Computed values

Formula	System	Method	Remark	Result
ZrO2 with the monoclinic P21/c structure and dual cation substitution by La (6.25%) and V (6.25%)	fully relaxed, single Zr28La2V2O64 SQS	r2SCAN meta-GGA	-	mean strain-clamped static permittivity, electronic plus ionic 22.9; lowest principal static κ at fixed strain 17.6; intermediate principal static dielectric constant at constant strain 23.9; largest principal static relative permittivity ε^S 27.2
cation-codoped polar orthorhombic HfO2 containing Sc (3.12% of cation sites) and Ta (3.12% of cation sites)	fully relaxed, single Hf30ScTaO64 SQS	r2SCAN meta-GGA	-	mean strain-clamped static permittivity, electronic plus ionic 22.0; low-frequency dielectric constant along [100], the long axis, at constant strain 19.5; b-axis static k value at fixed strain 24.0; static relative permittivity εr along the polar c-axis at constant strain 22.4
polar orthorhombic (Pca21) HfO2 with Ba on 3.12% of the cation sites and Nb on 6.25% of the cation sites	stress-free, one quasi-random Hf29Nb2BaO64 cell	DFT-LDA	-	mean strain-clamped static permittivity, electronic plus ionic 23.0; low-frequency dielectric constant along [100], the long axis, at constant strain 20.8; b-axis static k value at fixed strain 25.9; static relative permittivity εr along the polar c-axis at constant strain 22.4
polar orthorhombic HfO2 (No. 29) with Al on 6.25% of cation sites, filling adjacent cation planes perpendicular to the b axis one after another, and compensating vacancies on 1.56% of O sites	variable-cell relaxation to zero stress, Hf30Al2O63 supercell	DFT-LDA	-	mean strain-clamped static permittivity, electronic plus ionic 21.7; low-frequency dielectric constant along [100], the long axis, at constant strain 18.3; b-axis static k value at fixed strain 23.6; static relative permittivity εr along the polar c-axis at constant strain 23.3
ZrO2 in the polar orthorhombic phase (space group Pca2_1, No. 29) with uncompensated V_O on 3.12% of O sites	variable-cell relaxation to zero stress, Zr32O62 supercell	DFT (PBEsol)	not checked against measurements	mean strain-clamped static permittivity, electronic plus ionic 26.2; ε∞ (mean) 6.09; low-frequency dielectric constant along [100], the long axis, at constant strain 23.1; b-axis static k value at fixed strain 28.5; static relative permittivity εr along the polar c-axis at constant strain 27.1
rutile TiO2 with 2 Al for Ti and 1 O vacancy in 16 formula units	lowest arrangement found, (100) film at -2% biaxial strain, space group Cm, the ideal rutile cell's axes, single domain at 0 K and fixed strain	DFT-LDA	the same calculation in r2SCAN+rVV10 missed its lab check; the rutile cell can't hold a distortion that may lower it; undoped rutile TiO2 comes out much too soft	orientationally averaged static dielectric constant 94.5; out-of-plane static dielectric constant 72.3; εa(0) 72.6; static εr along b 57.3; static permittivity parallel to the c axis 154
Ca-doped m-HfO2 (P21/c), 3.12 cat% Ca, with 1.56% compensating O vacancies	coherent with the (001) plane of the polar phase at 0% biaxial strain, in its own most stable orientation, one SQS supercell (Hf31CaO63)	r2SCAN meta-GGA	not checked against measurements	mean strain-clamped static permittivity, electronic plus ionic 17.5; clamped out-of-plane static dielectric constant with the long axis normal to the film and the 2-fold axis in-plane 15.0; ε∞ (mean) 4.51; lowest principal static κ at fixed strain 14.6; intermediate principal static dielectric constant at constant strain 18.9; largest principal static relative permittivity ε^S 19.1
P42/nmc ZrO2 containing 6.25 cation% Y, 6.25 cation% Gd and compensating vacancies on 3.12% of O sites	fully relaxed, single Zr28Y2Gd2O62 SQS	r2SCAN meta-GGA	the same calculation in r2SCAN+rVV10 missed its lab check; the tetragonal cell is distorted, and is tetragonal only on average	mean strain-clamped static permittivity, electronic plus ionic 35.2; lowest principal static κ at fixed strain 29.3; intermediate principal static dielectric constant at constant strain 35.1; largest principal static relative permittivity ε^S 41.3
monoclinic Hf0.5Zr0.5O2 (P21/c) alloyed with Ti at 9.38% of the metal sites	fully relaxed, single Zr15Hf14Ti3O64 SQS	r2SCAN meta-GGA	-	mean strain-clamped static permittivity, electronic plus ionic 20.5; lowest principal static κ at fixed strain 16.3; intermediate principal static dielectric constant at constant strain 21.4; largest principal static relative permittivity ε^S 24.0
Te-doped tetragonal HfO2 (P42/nmc) with 3.12% of the cation sites substituted	fully relaxed, single Hf31TeO64 SQS	DFT-LDA	the same calculation in r2SCAN+rVV10 missed its lab check; the cell is held, and may deform if free; linear only in small fields; functionals disagree widely	mean strain-clamped static permittivity, electronic plus ionic 59.6; lowest principal static κ at fixed strain 20.8; intermediate principal static dielectric constant at constant strain 74.9; largest principal static relative permittivity ε^S 83.2
t-HfO2:B (P42/nmc) with 6.25% B on the cation sublattice and 1.56% charge-compensating V_O on the O sublattice	fully relaxed, single Hf30B2O63 SQS	r2SCAN+rVV10	this method missed its lab check; the tetragonal cell is distorted, and is tetragonal only on average	mean strain-clamped static permittivity, electronic plus ionic 28.1; lowest principal static κ at fixed strain 19.8; intermediate principal static dielectric constant at constant strain 28.8; largest principal static relative permittivity ε^S 35.6
rutile TiO2	(110) film strained 50% of the way to the lattice of WO2, space group Imma, the ideal rutile cell's axes a ≤ b, single domain at 0 K and fixed strain	DFT-LDA	the same calculation in r2SCAN+rVV10 missed its lab check; undoped rutile TiO2 comes out much too soft	orientationally averaged static dielectric constant 105; out-of-plane static dielectric constant 81.9; εa(0) 79.4; static εr along b 79.4; static permittivity parallel to the c axis 156